Computed values

DFT-HSE06 run on hexagonal CsPbSiO3F [P-6m2, #187] finished: theoretical energy gap = 4.65 eV
HSE06+D3 run on monoclinic Se2S [P2_1, #4], under an applied pressure of 4 GPa finished: theoretical energy gap = 2.08 eV
rVV10 run on triclinic C6H14N2O10 [P-1, #2] finished: formation energy per atom = -0.60 eV atom⁻¹
MS2 run on cubic V3Al [Pm-3n, #223], +1.5% biaxial (001) strain at constant perpendicular cell length finished: density of states within about 0.2 eV of the Fermi energy = 1.805 states/eV per atom
DFT-r2SCAN run on GeSnSTe [P4/mmm], at 6 GPa finished: cell volume per atom = 24.0 Å³ per atom
DFT-PBEsol run on trigonal Co2Pt7 [P-31m, #162] finished: magnetization M = 0.68 μB/atom
BEEF-vdW run on tetragonal Au3Bi [I4/mmm, #139] finished: density of states within about 0.2 eV of the Fermi energy = 0.403 states/eV per atom, avg. Fermi velocity v_F = 7.160 10⁵ m/s
DFT-PBEsol run on orthorhombic Li2CaPH [Cmcm, #63] finished: directional harmonic mean hole mass ⟨1/m_h*⟩⁻¹ = 0.395 m_e